Ag2Mg3Y3 (P-62m)
functional: DFT-r2SCAN
resistivity–mean free path product along the worst axis: 21.5 ×10⁻¹⁶ Ω m²

Au2Mn (Cmcm)
functional: DFT-r2SCAN
resistivity–mean free path product along the worst axis: 20.3 ×10⁻¹⁶ Ω m²

Pu7PBr12 (R-3)
functional: r²SCAN+U
resistivity–mean free path product along the worst axis: 211 ×10⁻¹⁶ Ω m²
degree of spin polarization of the current: 100 %

ZnPt3Y2 (Fmmm)
functional: DFT-r2SCAN
resistivity–mean free path product along the worst axis: 21.3 ×10⁻¹⁶ Ω m²

GaZn8Au2 (C2/m)
functional: DFT-r2SCAN
resistivity–mean free path product along the worst axis: 13.5 ×10⁻¹⁶ Ω m²

GeTaTe6 (C2/m)
functional: r²SCAN+rVV10
resistivity–mean free path product along the worst axis: 120 ×10⁻¹⁶ Ω m²

In5CuCa (P4/mmm)
functional: DFT-r2SCAN
resistivity–mean free path product along the worst axis: 13.5 ×10⁻¹⁶ Ω m²

Ga3Rh4La2Ge (P-4m2)
functional: DFT-r2SCAN
resistivity–mean free path product along the worst axis: 36.4 ×10⁻¹⁶ Ω m²